[r²SCAN ΔSCF] W(001)/orthorhombic Hf0.5Zr0.5O2/W(001) stack, W atom (bonded to 1 H at 1.79 Å, 1 O at 2.27 Å and 7 W at 2.64 to 3.28 Å; bonded to the added H; in the electrode's outer plane that the polarization points towards) at interstitial H (1.4 Å outside the electrode's outer plane that the polarization points towards) in a stack (remark: atoms' shifts narrowly missed their lab check; one small model of the interface): EB(W 4f, with defect) − EB(W 4f, same atom without defect) = 0.13 eV